DFT results

C12H22O2 [P2_1, monoclinic] was studied in r²SCAN+rVV10, where its theoretical least direct gap equals 5.18 eV.
F5O7V4 [P1, triclinic] was studied in HSE06 hybrid DFT, where its theoretical least direct gap equals 2.68 eV.